Ni5SiB [P4/mmm] / r²SCAN / computed energy band gap 0.00 eV
beta-AgVO3 [Cm] / r²SCAN / B0 89 GPa
(100)-oriented beta-NaGaO2 surface / r²SCAN / surface energy 1.10 J/m2
Na8Tl7Ni8GeF48 [C2] / HSE06 (remark: the magnetic order is undecided) / magnetic moment per atom 0.07 μB/atom
ordered CuGaTe0.5Se1.5 [C2] / r²SCAN+rVV10 / B0 68 GPa
Sn2Sb2Se5 [P-3m1] / HSE06 / computed minimum vertical gap between the valence and conduction bands 0.38 eV / bandgap calculated with spin–orbit coupling (SOC) 0.31 eV
NaGaP [C2/m] / HSE06 / computed energy band gap 1.03 eV
YbIn2 [P6_3/mmc] / r²SCAN+rVV10 / density ρ 8.70 g/cm^3 / decomposition energy (negative if stable) -40 meV per atom / cohesive energy Ec 3.10 eV per atom / DOS(EF) 0.34 per eV per atom
(10-10)-oriented K3CuS2 surface [R-3c] / r²SCAN / surface energy 0.37 J/m2
HfTi3 [P63/mmc] / r²SCAN / magnetic moment per atom 0.00 μB/atom
(111)-oriented Sc3Zn3O surface [Fd-3m] / r²SCAN / r2SCAN energy change on adsorption of H2 without dissociation -0.26 eV
VCu63 [Fm-3m] / r²SCAN / B0 162 GPa
GdHfN2 [R-3m] / r²SCAN / magnetic moment per atom 0.00 μB/atom
Sc15RuGe32 [Cm] / r²SCAN / magnetic moment per atom 0.00 μB/atom
(111)-oriented SrPt2InGe surface [P4/nmm] / r²SCAN / surface energy 0.90 J/m2
(110)-oriented Ba2LuCuO4 surface [P4/mmm] / r²SCAN / surface energy 0.78 J/m2
LiMgCuAl [F-43m] / r²SCAN / E_f -0.20 eV per atom
Rh3Zn5 [Cmmm] / r²SCAN / magnetic moment per atom 0.00 μB/atom
(100)-oriented Ta5GaSn2 surface [I4/mcm] / r²SCAN / work function Φ 3.79 eV
Zr3Ti2Ga3 [P63/mcm], (0001) surface / RPBE / hydrogen adsorption energy calculated with the RPBE functional -1.183 eV
LaTe3 [Cmcm] / rev-vdW-DF2 / magnetic moment per atom 0.00 μB/atom
LuBi3O6 [R-3] / HSE06 (remark: without LO-TO splitting) / highest optical phonon frequency at Γ 644 cm^-1
Er2HfS5 [Pnma] / a search for surface states (r²SCAN) (remark: 4f levels left out) / computed band gap of the surface at the semilocal level 1.60 eV
TlAc3O6 [Cmc2_1] / r²SCAN / magnetic moment per atom 0.00 μB/atom
PbB4O7 [Pmn2_1] / HSE06 / computed minimum vertical gap between the valence and conduction bands 6.32 eV / bandgap calculated with spin–orbit coupling (SOC) 5.06 eV
Mg8Zn3GeTe12 [P1] / r²SCAN+rVV10 / modulus of rigidity 10 GPa / modulus of elasticity 29 GPa
SrCu2O2 [I4_1/amd] / r²SCAN+rVV10 / modulus of rigidity 30 GPa / modulus of elasticity 82 GPa
LaC2IO6 [C2/c] / r²SCAN+rVV10 / B0 70 GPa
(310)-oriented SrIr4Bi12 surface [Im-3] / r²SCAN+rVV10 / surface energy 0.94 J/m2
Ba3MgNb2O9 [P-3m1], neutral O vacancy / r²SCAN with the RPA's correction / RPA-corrected oxygen vacancy formation energy 6.60 eV
(131)-oriented ZrTi2Ge surface [Cmcm] / r²SCAN / surface energy 1.87 J/m2
LiBiO2 [P4/nmm] / HSE06 / computed minimum vertical gap between the valence and conduction bands 1.42 eV / bandgap calculated with spin–orbit coupling (SOC) 1.13 eV